Computed values

## hydroxylated α-cristobalite SiO2(101) (single silanols, 4.9 OH/nm²), band of the O-H stretch of hydrogen-bonded OH bonded to Mo and Si (one mode per cell) at the reacting site after the step Mo(CO)6 → Mo(CO)5* + CO, supercell cross-section 1.6 nm²
PBEsol results
remark: the product may have lower forms
mean bond distance of the stretching bonds: 0.996 Å

## Si(100)-(2×1), with one H on each dimer atom, band of the C-H stretch of CH2 bonded to C and N (the lower in wavenumber of 2 such; 2 modes per cell) at the reacting site after the step Si-H* + Hf(NEtMe)4 → Si-Hf(NEtMe)3* + HNEtMe, 1.2 nm² cell
rev-vdW-DF2 results
remark: the product may have lower forms
mean bond distance of the stretching bonds: 1.111 Å

## β-Si3N4(0001) with NH2 and NH coverages of 6.0 and 6.0 nm⁻², band of the C-H stretch of CH bonded to two C and Hf (5 modes per cell) at the reacting site after the step N-H* + HfCp(NMe2)3 → N-Hf(C5H5)(NMe2)2* + HNMe2, supercell cross-section 1.5 nm²
rev-vdW-DF2 results
remark: the product may have lower forms
mean bond distance of the stretching bonds: 1.089 Å